First-principles data

PBEsol predicts that the (017) surface of Ta2VB4 in Immm has a vacuum work function of 4.34 eV.
r2SCAN predicts that a (012) slab of orthorhombic Si3 Sr2 Zn1 in Fmmm, orthorhombic has a vacuum work function of 3.50 eV.